Mg diffusion along the Σ3 (112)[1-10] symmetric tilt grain boundary in fcc Rh was studied in r²SCAN (remark: this method missed its lab check), where its [1$\bar{1}$0] diffusion activation energy, migration plus any defect formation equals 2.49 eV, its [11$\bar{1}$] diffusion activation energy, migration plus any defect formation equals 2.62 eV, its activation energy in the easiest direction minus the bulk value equals -1.10 eV and its difference between grain-boundary and bulk activation energies plus segregation energy (lowest-barrier direction) equals -1.27 eV.

diffusion of W along the (11$\bar{2}$2)[1$\bar{1}$00] symmetric tilt GB in hcp Ru was studied in RPBE (remark: the same calculation in r2SCAN missed its lab check), where its [1$\bar{1}$00] diffusion activation energy, migration plus any defect formation equals 3.97 eV, its [11$\bar{2}$$\bar{3}$] diffusion activation energy, migration plus any defect formation equals 3.40 eV, its activation energy in the easiest direction minus the bulk value equals -1.50 eV and its difference between grain-boundary and bulk activation energies plus segregation energy (lowest-barrier direction) equals -1.65 eV.

Within r²SCAN, lattice diffusion of P in fcc Ir (remark: this method missed its lab check) is found to have an overall diffusion activation energy (migration plus any defect formation) of 2.13 eV.

Within GGA-PBEsol, Ti diffusion along the Σ5 (001) twist grain boundary in bcc Mo (remark: the same calculation in r2SCAN missed its lab check) is found to have a [310] diffusion activation energy, migration plus any defect formation of 2.68 eV, a [$\bar{1}$30] diffusion activation energy, migration plus any defect formation of 2.68 eV, an activation energy in the easiest direction minus the bulk value of -1.71 eV and a difference between grain-boundary and bulk activation energies plus segregation energy (lowest-barrier direction) of -1.53 eV.